Calculated properties

| crystal | system | functional | remark | vertical level above valence band of monolayer WSe2 (charge 0 to +1) [eV] | relaxation energy after the vertical transition (charge 0 to +1) [eV] | mass-weighted displacement ΔQ between the charge states (+1/0) [amu^½ Å] |
|---|---|---|---|---|---|---|
| interstitial hydrogen close to the interface of a-HfO$_2$ on 1L WSe$_2$ | 0.3 Å from interface 2 on the monolayer WSe$_2$ side, q = +1: bonded to 1 O, q = -1: bonded to 1 Se | HSE06+D3(BJ) | one site in one model; one charge is only metastable; includes a wider rearrangement of the stack; the defect moves or rebonds away from this site; its depth differs with its charge; this method missed its lab check; includes rebonding | 0.24 | 3.34 | 12.5 |